Simulation summary

DFT (PBEsol) run on ScInAl2S6 [R3] finished: bulk modulus = 92 GPa
PET-MAD-S 1.6 (machine-learned potential) run on ScZn2Se3F [P-6m2] finished: bulk modulus = 90 GPa
DFT (PBEsol) run on AgYSi2O6 [P4/mmm], at 4 GPa finished: bulk modulus = 265 GPa
PET-MAD-S 1.6 (machine-learned potential) run on AgLuS2 [R-3m] finished: bulk modulus = 85 GPa
PET-OMat-S+D3(BJ) (machine-learned potential) run on YInAlN3 [C2/m] finished: bulk modulus = 183 GPa
DFT (PBE) run on Zr3Hf3N8 [Imm2] finished: bulk modulus = 209 GPa
PET-OMat-S (machine-learned potential) run on Cs2Zn3N2S [P6/mmm] finished: bulk modulus = 27 GPa
SevenNet-l3i5 (machine-learned potential) run on Co3Ni5Si8 [Pm] finished: bulk modulus = 173 GPa